compound, space group, method, D_calc [g/cm³], energy above the lowest-energy combination of other phases [meV/atom]
ErCuO₂, "R-3m, #166", r²SCANh, 7.40, 11